Computed values

Sb substituting for Si in TaIrSi (space group Pnma) (1 in 8) was studied in HISS, where its average DOS within approximately ±0.4 eV of the Fermi level equals 0.188 states/eV per atom. A neutral Zn vacancy in Sc2HfZn6 (space group P6/mmm) (27-atom cell) was studied in r2SCAN meta-GGA, where its average DOS within approximately ±0.4 eV of the Fermi level equals 0.643 states/eV per atom. Within r2SCAN meta-GGA, MnCo2In (space group Fm-3m) is found to have an average DOS within approximately ±0.4 eV of the Fermi level of 0.870 states/eV per atom, a spin polarisation of the electronic states near the Fermi level of -47.36 % and a maximum local spin moment of 3.504 μ_B. Within r2SCAN meta-GGA, neutral V_Sn in U2Ir2Sn (space group #127) (supercell of 30 atoms) is found to have an average DOS within approximately ±0.4 eV of the Fermi level of 1.308 states/eV per atom, a spin polarisation of the electronic states near the Fermi level of 52.96 % and a maximum local spin moment of 1.812 μ_B. Within r2SCAN meta-GGA, neutral Te_i in Ca6LaTe8 (space group #139) (supercell of 30 atoms) (remark: doubtful: a missing or small moment may come from starting with too little spin, or none) is found to have an average DOS within approximately ±0.4 eV of the Fermi level of 0.176 states/eV per atom. Within DFT (PBEsol), Se_P (site 1 of 5) in Al3B5P5As3 (space group #156) (sublattice concentration 1/15) is found to have an average DOS within approximately ±0.4 eV of the Fermi level of 0.120 states/eV per atom. Mn22AuC6 (space group #160) was studied in DFT (PBEsol) (remark: doubtful), where its average DOS within approximately ±0.4 eV of the Fermi level equals 1.034 states/eV per atom, its spin polarisation of the electronic states near the Fermi level equals 4.42 % and its maximum local spin moment equals 2.085 μ_B. A sodium substitutional on scandium in AlB2-type ScB2 (space group P6/mmm, #191) (on 1 of 8 sublattice sites) was studied in DFT-LDA, where its average DOS within approximately ±0.4 eV of the Fermi level equals 0.259 states/eV per atom.